Calculated properties

PBEsol gives Zn3Mg (space group P63/mmc, hexagonal) (lattice parameters set to Zn3Al values) a density of electronic states g(E) within roughly 0.2 eV on either side of the Fermi level of 0.305 states/eV per atom.
LAK gives LuO (space group P63/mmc, hexagonal) (lattice parameters set to ScO values) a density of electronic states g(E) within roughly 0.2 eV on either side of the Fermi level of 0.273 states/eV per atom.
optB88-vdW gives Pt3TeSe5 (space group P3m1, trigonal) a density of electronic states g(E) within roughly 0.2 eV on either side of the Fermi level of 0.300 states/eV per atom.
r2SCAN gives PtNiSi (space group P3m1, trigonal) ([1-100] axis strained by +3.6%, remaining dimensions unchanged) a density of electronic states g(E) within roughly 0.2 eV on either side of the Fermi level of 0.389 states/eV per atom, a Drude ħω_p (rms average over x, y and z) of 5.259 eV, a bulk resistivity × MFP, directional mean of 11.74 10⁻¹⁶ Ω m², an elastic strain energy of 15.45 meV/atom and a uniaxial tensile stress (negative in compression) of 9.803 GPa.